Computed values

scission of surface-bound Ru(CH<sub>2</sub>CHCHCH<sub>2</sub>)(CO)<sub>3</sub> into surface-bound Ru(CH<sub>2</sub>CHCHCH<sub>2</sub>)(CO)<sub>2</sub> and CO on Ru(0001) predosed with O to 10.1 atoms/nm², 1.59 nm² surface supercell
functional: rev-vdW-DF2
remark: the barrier may be too high, as the path starts above the reactants' lowest state; the saddle has no imaginary mode on a rigid slab
Ru-O distance in the transition state (breaking bond): 3.10 Å
net Bader charge on the adsorbate in the transition state: 0.02 e
zero-point correction to the forward barrier: -0.03 eV